With r²SCAN, we obtain for orthorhombic Ca₂Au₃As (space group Fmmm, orthorhombic) a states at Fermi level with spin-orbit coupling of 0.35 per eV per atom.

With r2SCAN+rVV10, we obtain for AuBi3 (space group P21/m) a states at Fermi level with spin-orbit coupling of 0.50 per eV per atom.

With r²SCAN, we obtain for Ti4TaBi2 (space group I4/mcm) a states at Fermi level with spin-orbit coupling of 0.82 per eV per atom.

Calculations on monoclinic Ta₃Nb₇ (space group C2/m, monoclinic) with r²SCAN yield a states at Fermi level with spin-orbit coupling of 1.34 per eV per atom and a cohesive energy with spin-orbit coupling of 6.70 eV/atom.

With r²SCAN, we obtain for tetragonal CaScAgAu (space group P4mm, tetragonal) a states at Fermi level with spin-orbit coupling of 0.63 per eV per atom.

Calculations on tetragonal Ta₈Rh (space group I4/mmm, tetragonal) with r²SCAN yield a states at Fermi level with spin-orbit coupling of 0.84 per eV per atom and a cohesive energy with spin-orbit coupling of 7.43 eV/atom.

With r²SCAN, we obtain for MnPd2Pt (space group P4/mmm) a states at Fermi level with spin-orbit coupling of 0.89 per eV per atom.

With r²SCAN, we obtain for tetragonal Hf₂Pd₉Pt (space group P4/mmm, tetragonal) a states at Fermi level with spin-orbit coupling of 0.54 per eV per atom.

With r2SCAN+rVV10, we obtain for tetragonal La₄YTe₅ (space group I4/mmm, tetragonal) a states at Fermi level with spin-orbit coupling of 0.64 per eV per atom.

With r2SCAN+rVV10, we obtain for La5PdBi2 (space group Pnma) a states at Fermi level with spin-orbit coupling of 0.84 per eV per atom.

Calculations on NiPd5Pt6 (space group Immm) with r²SCAN yield a states at Fermi level with spin-orbit coupling of 1.30 per eV per atom.

With r²SCAN, we obtain for tetragonal VNi₂Ir (space group I4̄m2, tetragonal) a states at Fermi level with spin-orbit coupling of 0.72 per eV per atom and a cohesive energy with spin-orbit coupling of 5.37 eV/atom.

With r²SCAN, we obtain for cubic Y₃Ir₄Ge₁₃ (space group Pm3̄n, cubic) a states at Fermi level with spin-orbit coupling of 0.34 per eV per atom.

Calculations on La2Rh3PtAs4 (space group P-4m2) with r²SCAN yield a states at Fermi level with spin-orbit coupling of 0.55 per eV per atom.

Calculations on orthorhombic MgHf₃In₄ (space group Pmna, orthorhombic) with r²SCAN yield a states at Fermi level with spin-orbit coupling of 0.50 per eV per atom.

Calculations on cubic Fr₂NaCdF₆ (space group Fm3̄m, cubic) with r²SCAN yield a states at Fermi level with spin-orbit coupling of 0.72 per eV per atom.

Calculations on monoclinic U₃Hf₂ZrN₆ (space group C2/m, monoclinic) with r²SCAN yield a states at Fermi level with spin-orbit coupling of 0.40 per eV per atom.

With r²SCAN, we obtain for orthorhombic HfCuAl₂ (space group Cmcm, orthorhombic) a states at Fermi level with spin-orbit coupling of 0.65 per eV per atom and a cohesive energy with spin-orbit coupling of 4.65 eV/atom.

Calculations on tetragonal Fe₄Ni₅Pt₄ (space group I4/m, tetragonal) with r²SCAN yield a states at Fermi level with spin-orbit coupling of 0.51 per eV per atom and a cohesive energy with spin-orbit coupling of 4.95 eV/atom.

Calculations on Nb4SnB2P (space group P-6m2) with r²SCAN yield a states at Fermi level with spin-orbit coupling of 0.38 per eV per atom.

Calculations on rhombohedral Hf₃Zr₃TaN₈ (space group R3̄m, rhombohedral) with r²SCAN yield a states at Fermi level with spin-orbit coupling of 0.24 per eV per atom and a cohesive energy with spin-orbit coupling of 7.18 eV/atom.

Calculations on tetragonal CaTiSb (space group P4/nmm, tetragonal) with r²SCAN yield a states at Fermi level with spin-orbit coupling of 0.15 per eV per atom.

Calculations on cubic PdPtAgSb (space group F4̄3m, cubic) with r²SCAN yield a states at Fermi level with spin-orbit coupling of 0.36 per eV per atom.

Calculations on monoclinic MnPt₃Ga (space group C2/c, monoclinic) with r²SCAN yield a states at Fermi level with spin-orbit coupling of 0.36 per eV per atom.